DFT results

Compound  Symmetry  Method  Elastic shear modulus [GPa]  Elastic modulus (E) [GPa]
Ba3Pd4P4 (barium palladium phosphide)  Pmmm, orthorhombic  r2SCAN  37  98